At the r2SCAN with HSE06 band edges level, interstitial H in YCuS2 (space group Pnma) (in the growth that favours it most) shows an E_f(q = +1, E_F = E_VBM) of 0.31 eV, an E_f(q = 0, E_F = E_VBM) of 2.38 eV, an E_f(q = -1, E_F = E_VBM) of 3.59 eV, an E_f(q = -2, E_F = E_VBM) of 6.68 eV and an E_f(q = -3, E_F = E_VBM) of 9.84 eV.

At the r2SCAN+rVV10 level, ScI3 (space group R-3) shows an energy of exfoliation of 12.6 meV/Å^2, an E_exf per atom of 70 meV/atom and an IE (monolayer) of 6.52 eV.

According to HSE06, interstitial phosphorus (Pᵢ) in ordered In₀.₈₇₅Al₀.₁₂₅P (space group F4̄3m, No. 216) has a (3+/2+) triple donor level above the valence band of 0.19 eV, a (3+/2+) triple donor level below the conduction band of 1.50 eV, a (2+/+) double donor level above the valence band of 0.26 eV, a (2+/+) double donor level below the conduction band of 1.44 eV, a (+/0) donor level above the valence band of 0.36 eV and a (+/0) donor level below the conduction band of 1.33 eV.

At the r2SCAN with HSE06 band edges level, a substitutional arsenic impurity at the silicon site (As_Si) in sinoite (disilicon dinitride oxide) (in the growth limit that most favours this defect) (remark: further charges may be stable) shows an E_f(q = +1, E_F = E_VBM) of 1.10 eV, an E_f(q = 0, E_F = E_VBM) of 4.80 eV, an E_f(q = -1, E_F = E_VBM) of 8.33 eV, an E_f(q = -2, E_F = E_VBM) of 14.24 eV and an E_f(q = -3, E_F = E_VBM) of 19.59 eV.

According to HSE06, a defect pair of a substitutional strontium impurity at the hafnium site and a substitutional gallium impurity at the hafnium site (Sr_Hf–Ga_Hf) in ordered Hf₀.₅Zr₀.₅O₂ (space group Pc, No. 7) (chemically ordered alloy) has a defect magnetic moment μ in the q = -3 state of 0 Bohr magnetons.

According to r2SCAN with HSE06 band edges, a nitrogen monovacancy (V_N) in β-Ca₃Al₂N₄ (8f (0.16, 0.07, 0.58), growth conditions giving the lowest defect formation energy) (remark: further charges may be stable) has an E_f(q = +3, E_F = E_VBM) of -2.34 eV, an E_f(q = +2, E_F = E_VBM) of -1.85 eV and an E_f(q = +1, E_F = E_VBM) of -0.70 eV.

At the r2SCAN+U level, a (100) slab of CaMo₂O₄ (space group Fd3̄m, No. 227) (top layer a half-occupied layer of Mo, then 2 O) shows a local magnetic moment of the topmost Mo atoms of 1.23 Bohr magnetons.

According to r2SCAN+U, a randomly substituted solid solution of Gd₀.₁₂₅Y₀.₈₇₅VO₃ (space group Pnma, No. 62) has a formation energy per atom of -3.28 eV per atom.

According to r2SCAN+rVV10, a (001) slab of Cs₃AsSe₄ (space group Pnma, No. 62) (top layer Cs, then Se, 2 Se, As and 2 Cs) has a surface energy γ of 0.36 J/m2.

According to r2SCAN, a defect pair of an oxygen monovacancy and a substitutional zirconium impurity at the hafnium site (V_O–Zr_Hf) in monoclinic hafnium oxide (space group P2₁/c, No. 14) has an E_rel (lowest found at r = 4.87 Å, q = +2, zero at the nearest pair) of 0.03 eV and an E_rel (lowest found at r = 4.98 Å, q = +2, zero at the nearest pair) of 0.04 eV.

At the r2SCAN with HSE06 band edges level, antisite oxygen on the selenium sublattice (O_Se) in YCuOSe (space group P4/nmm, No. 129) (remark: further charges may be stable) shows an emission linewidth at 300 K for hole capture by the -2 charge state of 0.39 eV.

At the r2SCAN level, a (101̄0) slab of V₂CP MAX phase (space group P6₃/mmc, No. 194) (top layer P (out of V₂P), then 2 V (out of V₂P) and 2 C) shows an isotropic surface stress f (tensile positive) of 2.2 N/m.